Computed values

monoclinic CrCoRu (P2_1/m)
functional: r2SCAN
site moments (Cr): 2.36 μB
site moments (Co): -1.72 μB
site moments (Ru): -0.70 μB

cubic CrMn2Fe (Fm-3m)
functional: r2SCAN
site moments (Cr): -2.88 μB
site moments (Mn): 3.24 μB
site moments (Fe): 0.82 μB

cubic Ni6Pd2N (Fm-3m)
functional: r2SCAN
site moments (Ni): 0.66 μB
site moments (Pd): 0.34 μB
site moments (N): 0.05 μB

Li2Ba2Cd (Immm)
functional: r2SCAN
site moments (Cd): 0.08 μB

CoNi3Rh2 (C2/m)
functional: r2SCAN
site moments (Co): 2.16 μB
site moments (Rh): 0.79 μB

NbCoRhIn (F-43m)
functional: r2SCAN
site moments (Nb): 0.09 μB
site moments (Co): 1.72 μB
site moments (Rh): 0.26 μB

tetragonal Rb2TlIrO4 (I-4m2)
functional: r2SCAN
site moments (Ir): 0.68 μB
site moments (O): 0.21 μB

rhombohedral ScTi2Mn9 (R-3m)
functional: r2SCAN
site moments (Sc): -0.15 μB
site moments (Ti): -1.06 μB